DFT results

HSE06+D3(BJ) gives WTiMo2Se7S (P1) (far pair) a DOS within ~0.4 eV of EF of 0.223 states/eV per atom.

optB88-vdW gives Ni5CoFe2 (Cmmm) a DOS within ~0.4 eV of EF of 0.864 states/eV per atom, a spin polarization near the Fermi level of -53.94 % and a highest spin moment of any atom of 2.751 μB.

HISS gives Ta4B3Sn (P6_3/mmc) a DOS within ~0.4 eV of EF of 0.187 states/eV per atom.

PBEsol gives the neutral nitrogen interstitial in Ba8Sb5Te (I-4) (28 atoms/cell) a DOS within ~0.4 eV of EF of 0.637 states/eV per atom.

HSEsol predicts that a neutral N interstitial in Ir3RhIn4 (I4/mmm) (32-atom cell) has a DOS within ~0.4 eV of EF of 0.388 states/eV per atom.

SG4 predicts that a gallium-on-boron substitution in InNi2IrB (P2/m) (substituted fraction x = 1/6) has a DOS within ~0.4 eV of EF of 0.546 states/eV per atom.

r2SCAN predicts that Al3NiCeSi (Cm) (remark: doubtful: the average over energy may be far from the value at the Fermi level itself, and can even change the other way) has a DOS within ~0.4 eV of EF of 1.091 states/eV per atom.

WC predicts that an antimony-on-arsenic substitution in ZnCa2NAs (P4/mmm) (substituted fraction x = 1/6) has a DOS within ~0.4 eV of EF of 0.111 states/eV per atom.

SCAN gives Pt4Cu2InGa (I4/mmm) a DOS within ~0.4 eV of EF of 0.244 states/eV per atom.

r2SCAN predicts that Fe3Sn (P63/mmc) has a DOS within ~0.4 eV of EF of 0.517 states/eV per atom, a spin polarization near the Fermi level of -25.76 % and a highest spin moment of any atom of 2.600 μB. Experimentally, Fe3Sn (P63/mmc) has an ordered moment of 2.27 μB (D0_19, for Fe, 77 K).

LDA predicts that ordered Ga1.5Al0.5NSb (P1) has a DOS within ~0.4 eV of EF of 0.190 states/eV per atom.

LDA predicts that NiPd5 (C2/m) has a DOS within ~0.4 eV of EF of 1.679 states/eV per atom, a spin polarization near the Fermi level of -30.46 % and a highest spin moment of any atom of 0.926 μB.

PBEsol predicts that Co6ZrSi6 (P6/mmm) has a DOS within ~0.4 eV of EF of 0.639 states/eV per atom, a modulus of rigidity (Hill average) of 139.8 GPa, a Young's modulus (Voigt–Reuss–Hill average) of 346.3 GPa, a single-crystal elastic constant C11 of 386.9 GPa, a single-crystal elastic constant C12 of 108.7 GPa and a single-crystal elastic constant C13 of 124.3 GPa.

optB86b-vdW gives Cr4TaSc (F-43m) a DOS within ~0.4 eV of EF of 0.698 states/eV per atom.

PBEsol predicts that a neutral Na vacancy in KNa2NiO2 (I4/mmm) (30-atom cell) has a DOS within ~0.4 eV of EF of 0.458 states/eV per atom, a spin polarization near the Fermi level of -99.02 %, a net spin magnetisation per cell of 6 μB and a highest spin moment of any atom of 0.837 μB.

r2SCAN+rVV10 predicts that an oxygen-on-boron substitution (site 1 of 3) in YBaB12 (P4/mmm) (substituted fraction x = 1/24) has a DOS within ~0.4 eV of EF of 0.071 states/eV per atom.